Calculated properties

Compound, Symmetry, Method, ΘD [K], measured
α-niobium dioxide, -, PBE0, 605, "Debye temperature = 596 K (low-temperature phase (distorted rutile), from elastic constants)"
TlGaTe2 (thallium gallium telluride), "I4/mcm, No. 140", r²SCANh, 152, Debye temperature = 155 K (TlSe type)